With DFT-LDA, we obtain for a neutral Ta self-interstitial ($\mathrm{Ta_{i}}$) in TaNbS$_2$F$_4$ (P4/mmm) (32-atom supercell, referenced to the pure elements) (remark: doubtful: it includes the strain energy of another functional's geometry) a formation energy of 1.61 eV.

With DFT (r2SCAN), we obtain for a neutral Ga interstitial in GaAlP2 (R3m) (28-atom cell, from the pure elements) (remark: doubtful: it includes the strain energy of another functional's geometry) a formation energy of 4.26 eV.